Simulation summary

Calculations on free-standing SnO2 in the rutile structure (P42/mnm, (110) slab, thickness = 4 cation layers) (1 adsorbed NH3 per face in a 2×1 cell (43 Å²)) with r2SCAN+rVV10 (remark: not checked against measurements) yield a mean QTAIM charge of the cations in cation plane 1 from the surface (top and bottom averaged) of 2.53 e and a mean QTAIM charge of the cations in cation plane 2 from the surface (top and bottom averaged) of 2.60 e.